DFT results

With DFT (LDA), we obtain for a sheet of TiNiSnS3 (#11) (3L) an E_vac − EF of 4.19 eV.
Calculations on the (100) surface of Ta8Pt (#139) (film thickness 14.4 Å) with optB88-vdW yield an E_vac − EF of 4.24 eV.
With optPBE-vdW, we obtain for the (110) surface of Au5Zn4Ge (#123) (film thickness 9.1 Å) an E_vac − EF of 4.90 eV.
Calculations on the (100) surface of TiSiSb (#129) (film thickness 9.0 Å) with DFT (r2SCAN) yield an E_vac − EF of 4.36 eV.
With DFT (LDA), we obtain for the (110) surface of Zr4Co (#72) (film thickness 10.9 Å) an E_vac − EF of 3.37 eV.
With r2SCAN+SOC, we obtain for the (100) surface of alpha-WB (I41/amd) (7.8 Å film) an E_vac − EF of 4.71 eV.
With HISS, we obtain for the (010) surface of V5Ru6Zn (#65) (film thickness 12.6 Å) an E_vac − EF of 5.05 eV.
Calculations on the (100) surface of Ag7Cu2 (#12) (film thickness 17.3 Å) with r2SCAN+SOC yield an E_vac − EF of 4.17 eV.
Calculations on the (010) surface of MgPdGa (#62) (film thickness 4.2 Å) with DFT (r2SCAN) yield an E_vac − EF of 4.10 eV.
With HISS, we obtain for the (100) surface of FeIr2Pt (#119) (film thickness 5.7 Å) (remark: doubtful) an E_vac − EF of 5.14 eV.
Calculations on the (100) surface of ordered Hf0.5Ti0.5N (#12) (film thickness 9.3 Å) with DFT (LDA) yield an E_vac − EF of 3.21 eV.
Calculations on the (100) surface of Sr2IrO3 (#71) (film thickness 3.6 Å) with HSEsol yield an E_vac − EF of 1.94 eV.
With DFT (r2SCAN), we obtain for a (10-10) film of CaLa2Te3 (about 12 Å thick ({211} on the underlying cubic axes), with Lu for the outermost La) an E_vac − EF of 3.76 eV.
Calculations on the (001) surface of AgAsS (#62) (film thickness 8.9 Å) with DFT (LDA) yield an E_vac − EF of 4.98 eV.
Calculations on the (100) surface of MgHfZn (#129) (film thickness 4.8 Å) with r2SCAN+SOC yield an E_vac − EF of 3.49 eV.
Calculations on the (10-10) surface of YPt2Al (P63/mmc) (11.2 Å film) with GAM yield an E_vac − EF of 3.61 eV.